Calculated properties

InGaZnO4 [P2/m], Mg_Zn-Si_Ga complex, Ga and Zn ordered in rows, charge +1, C1 symmetry, local vibrational mode: the 3rd highest of 4, mostly of atoms other than the defect's Si; r2SCAN; squared amplitude of the normalised mass-weighted eigenvector on one O atom at a distance of 1.68 Å from the defect Si: 0.61; proportion of the vibrational mode's kinetic energy carried by an O neighbour 1.66 Å away from the Si of the defect (greater share of 2 such neighbours): 0.11; fraction of the mode's kinetic energy on an O atom 1.66 Å from the defect's Si (smaller fraction of 2 such atoms): 0.10; kinetic energy distribution (KED) fraction for the Si atom in the defect: 0.09; squared amplitude of the normalised mass-weighted eigenvector on one O atom at a distance of 1.63 Å from the defect Si: 0.05
amorphous oxide with a metal composition of In:Ga:Zn = 3:1:2, In atom (bonded to 6 O at 2.14 to 2.45 Å), defect-free quenched configuration #2; LAK on r2SCAN geometries (remark: such values missed their lab check, which had only other elements; a learned potential made the glass); ¹¹⁵In NMR quadrupolar coupling parameter C_Q: 218 MHz
gas-phase reaction Ti(OEt)4 + H2 → TiH(OEt)3 + EtOH; PBE0-D3(BJ); absolute value of the TS imaginary frequency: 1104 cm⁻¹; interatomic distance of the breaking hydrogen-hydrogen bond in the transition structure: 1.007 angstrom; Ti···O separation in the TS structure for the bond undergoing scission: 2.044 angstrom; internuclear distance of the partially formed O-H bond in the activated complex: 1.238 angstrom; internuclear distance of the partially formed Ti-H bond in the activated complex: 1.936 angstrom
the aqueous conversion of [RuF2(H2O)4]²⁺ (octahedral, triplet) to [RuF2(H2O)4]²⁺ (octahedral, singlet); ωB97M-V/SMD//B3LYP-D4 with no outer waters (remark: not checked against measurements); ΔG° at 25 °C: 91.9 kJ mol⁻¹
interstitial S solute at the asymmetric 52.2° Σ75 (3 -4 0)/(2 -11 10) boundary in fcc Cu, number 1 of 62 candidate sites, most stable first, ranked by a machine-learned force field, solute areal density 1.04 nm⁻²; r2SCAN (remark: not checked against measurements; the solute changed the boundary's structure); segregation energy, E_seg = E(segregated) − E(most stable site in bulk Cu): -1.09 eV
elementary step Co(CO)2(NO)* → Co(CO)(NO)* + CO* on CoSi(100) with mixed Co/Si termination; optB88-vdW//rev-vdW-DF2 (remark: the same calculation in rev-vdW-DF2 missed its lab check); forward activation barrier from the adsorbed reactant: 0.10 eV
Ti(CH3NCH2) adsorbed on Al-terminated γ-TiAl(110); optB88-vdW//rev-vdW-DF2 (remark: the same calculation in rev-vdW-DF2 missed its lab check); E_f (vs. Ti(s), CH4(g), NH3(g), H2(g)): 1.04 eV
Q³ α-cristobalite SiO2(101) surface (4.9 SiOH nm⁻²), band of the O-H stretch of OH bonded to Si (2 modes per cell) at the reacting site before the step O-H* + Mo(NtBu)2(NMe2)2 → O-Mo(NtBu)2(NMe2)* + HNMe2, in-plane cell area of 1.6 nm²; rev-vdW-DF2 (remark: not checked against measurements); IR intensity per cell from the dynamic dipole normal to the surface: 5.0 km/mol
gas-phase dissociative electron attachment e⁻ + SiMe2Cl2 → SiMe2Cl + Cl⁻; r2SCAN-D4//ωB97X-D3(BJ) (remark: not checked against measurements); thermodynamic threshold energy at 0 K: 1.25 eV
the gas-phase dissociative electron attachment e⁻ + GeH2Me2 → GeHMe2 + H⁻; r2SCAN-D4//ωB97X-D3(BJ) (remark: not checked against measurements); thermodynamic threshold energy at 0 K: 2.82 eV
gaseous Nb(NMe2)5, name: pentakis(dimethylamido)niobium; ωB97X-D3(BJ); zero point energy (ZPE): 11.243 eV
elementary step CH2OH* → CH2* + OH* on TiN(100) with mixed N/Ti termination; harmonic transition-state theory on r2SCAN+rVV10//rev-vdW-DF2 (remark: the same calculation in rev-vdW-DF2 missed its lab check on barriers); decadic logarithm of the forward rate coefficient in s⁻¹ at 200 °C: 6.7; decadic logarithm of the forward rate coefficient in s⁻¹ at 300 °C: 7.9; decadic logarithm of the forward rate coefficient in s⁻¹ at 400 °C: 8.7; log10 of the reverse rate coefficient in s⁻¹ per surface site at 300 °C, for unit coverages of the reacting species: 4.1
bare Mo(110), C atom (bonded to H and 2 C, and to Mo of the surface; C-C 1.43 to 1.45 Å, C-surface Mo 2.58 Å) of intact adsorbed aniline, coverage 0.89 per nm²; PBEsol ΔSCF on r2SCAN+rVV10 geometries (remark: its lab check passed, but had no case like this); C 1s BE (vs. EF, one-point calibration to experiment): 284.72 eV
H-passivated Ge0.875Sn0.125(001)-2×1, except at the reaction site, pseudomorphic to Ge with −1.9% in-plane strain, reaction SiHCl3(g) → SiHCl2* + Cl* (dissociative adsorption) at the two atoms of one dimer (bare Ge and bare Ge), A = 2.56 nm² per surface cell; RPBE//r2SCAN+rVV10 (remark: r2SCAN+rVV10 missed its lab check on barriers; a barrierless path may exist; one random arrangement of the alloy); activation barrier relative to the adsorbed state: 0.59 eV; ETS relative to separated reactants: 0.77 eV; reverse barrier height Eb,rev: 1.36 eV; effective energy barrier (largest climb from any state to any later state on the path): 0.77 eV
the gas-phase dissociative electron attachment e⁻ + BrCl → Br + Cl⁻; r2SCAN-D4//ωB97X-D3(BJ) (remark: not checked against measurements); thermodynamic threshold energy at 0 K: -1.33 eV
HfZrO4 [Pc], La on Zr's site, polar orthorhombic phase, Hf and Zr in alternate (001) planes, charge +1, spin 1, about C1 symmetry, nucleus: O with 1 Zr at 2.02 Å, 1 Hf at 2.13 Å, 1 O at 2.31 Å and 1 La at 2.51 Å, 2.31 Å from the atom with the most spin; DD-PBE0 on HSE06 geometries (remark: a lower, rearranged state exists; the defect's images may have set the spin's place); a_iso(¹⁷O): -20.2 MHz; uniaxial hyperfine constant b of the oxygen-17 nucleus (A∥ = a + 2b): -28.7 MHz; oxygen-17 quadrupole coupling constant (QCC): -5.80 MHz; spin-up minus spin-down electron count in the atom's Voronoi cell: 0.356 electrons
2×1-reconstructed Si(001), otherwise H-terminated, reaction SiCl3* + H* → SiCl2* + HCl(g) (elimination from an adsorbed fragment; the group's Cl leaves with the other site's H, and its Si atom bonds to that site) at neighbouring atoms of two dimers in one row (Ge-SiCl3 and Ge-H), A = 2.36 nm² per surface cell; HSE06-D3(BJ)//r2SCAN+rVV10 (remark: not checked against measurements); barrier height: 2.94 eV; Ea,rev (from adsorbed products): 1.30 eV
N dangling bond (backed by two Si) with added H near the interface of SiO2 on Si3N4 (model 2), z = 0.9 Å into amorphous Si3N4, with z = 0 at interface 2; HSE06 (remark: one site in one model); net spin moment, q = 0: 0.00 Bohr magnetons
Si(100)-2×1:H, with a single H on every dimer atom, reaction Si2H6 → SiH2(SiH3)* + H* (opening one of the surface's Si-Si bonds), A = 1.18 nm² per cell; optB88-vdW//r2SCAN+rVV10 (remark: not checked against measurements); reaction energy from the separated reactants to the adsorbed products: -0.50 eV
clean NiSi(010) (Pnma setting, b the shortest axis), Cl atom (bonded to Si of the surface) of reacted MoOCl4 (split into Cl3MoO (on Ni and Si) and Cl (on Si)), areal coverage of 0.89 per square nanometer; r2SCAN+rVV10 (remark: the thin slab distorts; the surface is metastable, as it has a lower form; other products may be lower); chlorine–silicon bond distance to the surface: 2.08 angstrom; z − z(top heavy atom of the adsorbate-free surface): 2.0 angstrom
amorphous oxide with a metal composition of In:Ga:Zn = 2:1:3, O atom (bonded to 3 In and 1 Zn; 2.80 Å from the defect) at an O vacancy holding one H (charge +1; as H on metal; the missing O was bonded to 2 In and 1 Zn; nearest metals Zn at 1.8 Å, In at 2.0 Å, In at 2.3 Å, In at 3.3 Å and Zn at 3.5 Å); r2SCAN (remark: such values missed their lab check; a learned potential made the glass); ¹⁷O C_Q: 1.82 MHz; electric field gradient asymmetry parameter: 0.52
AbA/CaC/AcA-stacked 3-layer MoSe2, site order: bottom to top, uppercase = anion; optB86b-vdW (remark: not checked against measurements); a (fixed at the monolayer value): 3.291 angstrom; binding energy per interface between layers: 25.13 meV Å⁻²; electrostatic potential difference (vacuum above minus vacuum below): 52.1 mV; out-of-plane polarization P_2D (positive upward): 0.461 pC/m
Ga in place of one Pd atom 4.5 Å below the Pd(111) surface; rev-vdW-DF2; Ga height above the topmost atoms of the clean surface: -4.51 angstrom; Ga offset from the lattice site: 0.00 angstrom; distance between Ga and the closest Pd atom: 2.72 angstrom; atoms-in-molecules (AIM) charge of gallium: 0.71 e; maximum host-atom displacement: 0.04 angstrom
surface dissociation step CH3CHCH2* + * → CH2CHCH2* + H* on Co/Si-terminated CoSi2(110); optB88-vdW//rev-vdW-DF2 (remark: not checked against measurements); ΔE_rxn (species adsorbed separately): 0.59 eV
single K atom on freestanding monolayer 1H-MoS2 with one Mo and three adjacent S atoms removed from the upper face; r2SCAN+rVV10 (remark: not checked against measurements); penetration barrier from above, relative to the landing site: 3.50 eV; permeation barrier through the sheet from the lower side, relative to the adsorption site where the atom lands: 3.51 eV
tetragonal (P4mm) PbTiO3(001) sandwiched between SrO-terminated SrRuO3(001) electrodes under short-circuit conditions, 17 cation planes thick, ending in TiO2, cubic perovskite SrRuO3 strained to fit the film, abrupt single-domain model, with Zr in place of all the outermost cations at its top interface, polarized toward the top interface, planes counted from the interface that the polarization points away from; r2SCAN+rVV10 (remark: not checked against measurements); mean net Bader charge on the cations of cation layer 7: 2.31 e; mean net Bader charge on the cations of cation layer 8: 1.44 e; mean net Bader charge on the cations of cation layer 9: 2.31 e; mean net Bader charge on the cations of cation layer 10: 1.44 e; mean net Bader charge on the cations of cation layer 11: 2.31 e; mean net Bader charge on the cations of cation layer 12: 1.44 e
the gas-phase ion-pair formation e⁻ + Mo(MeCp) → Mo⁺ + MeCp⁻ + e⁻; CCSD(T)//ωB97X-D3(BJ) (remark: not checked against measurements); thermodynamic threshold energy at 0 K: 7.70 eV
wurtzite GaN [P63mc], N_i-N_i complex, most stable configuration of each charge state; HSE06 (remark: not checked against measurements); formation energy relative to the unstrained crystal at -1.5% hydrostatic volume strain, defect charge 0: 365 meV; formation energy relative to the unstrained crystal at +1.5% hydrostatic volume strain, defect charge 0: -356 meV; change in defect formation energy at -2% biaxial strain in the (001) plane for charge state 0: 658 meV; change in defect formation energy at +2% biaxial strain in the (001) plane for charge state 0: -642 meV; formation enthalpy change of the defect in charge state 0 with uniaxial loading along [100] to -1% strain, preferred orientation: 14 meV; formation enthalpy change of the defect in charge state 0 with uniaxial loading along [100] to +1% strain, preferred orientation: -176 meV
AuAl2 [Fm-3m], fluorite, sheared on the (001) plane in the [100] direction, all other stresses relaxed to zero; RPBE (remark: not checked against measurements; the structure may change to another form before the highest stress); engineering shear strain γ at the ideal shear strength: 17.5 %
substitutional Ta on the Ni site at the Σ5(310)[001] symmetric tilt grain boundary of CsCl-type NiAl, with 3.86 solute atoms per square nanometre; PBEsol + Landauer transport (remark: the same calculation in r2SCAN missed its lab check on pure metals' clean boundaries; may not be converged); increase in resistance-area product over the clean boundary: 0.484 fΩ m²; resistance–area product (RA): 1.04 fΩ m²; electron reflection coefficient R (mean): 51.1 %; Landauer conductance per unit cross-sectional area: 0.4919 ×10¹⁵ S/m²
single bromine solute atom on a substitutional site 0.7 Å below the (10-10) surface of ruthenium, off-site relaxation of Br; r2SCAN+rVV10 on rescaled rev-vdW-DF2 geometries (remark: the same calculation in rev-vdW-DF2 missed its lab check on pure metals); reaction energy for substituting Br for Ru, consuming HBr(g) and yielding ½ H2(g) and Ru(s): -0.86 eV; energy change on moving the impurity to this site from an equivalent site 4.6 Å below the surface: -5.53 eV
regular Si-O bond near the interface of Si4O5N2 on Si(001), 0.7 Å into the Si from interface 1, total charge 0, reaction: Si-O + H2 → Si-H + H-O; r2SCAN + harmonic transition-state theory (remark: one path at one site in one model; only H's modes are counted; no tunnelling; not checked against measurements); hydrogen-to-deuterium isotope effect on the forward reaction rate at 125 °C: 1.6; hydrogen-to-deuterium isotope effect on the forward reaction rate at 400 °C: 1.6; hydrogen/deuterium rate ratio of the back reaction at 125 °C: 2.8; hydrogen/deuterium rate ratio of the back reaction at 400 °C: 1.9